DFT results

MACE-MPA-0 (machine-learned potential) predicts that Ir2Si (Fm-3m) has a shear modulus (Hill average) of 93.70 GPa, a Young's modulus (Hill average) of 247.1 GPa, an elastic constant C11 of 444.2 GPa, an elastic constant C12 of 117.8 GPa, an elastic constant C44 of 63.49 GPa and a Poisson's ratio (Hill average) of 0.318.
PET-OMAD-S (machine-learned potential) predicts that ScAlN2 (P4/nmm) (at 4.5 GPa) has a lowest optical phonon at the zone centre (negative if imaginary) of 195.1 cm⁻¹.
BLYP gives Mo2RhCo (Pmmm) (ε_[001] = +3.6%, uniaxial) a density of states within about 0.2 eV of the Fermi level of 0.718 states/eV per atom and a mean Fermi velocity of 4.080 10⁵ m/s.
r2SCAN gives TaMnIr2 (I-4m2) (remark: not the ground state; without LO-TO splitting) a highest zone-center phonon of 239 cm-1.